Task: estimate the HSE result for Ag2ZnSiSSe3 (space group Cm) (-0.8% biaxial strain in the (100) plane).
Answer: longest Se–neighbour distance in the first coordination sphere 2.659 Å and εzz (z normal to the (100) plane) 0.673 %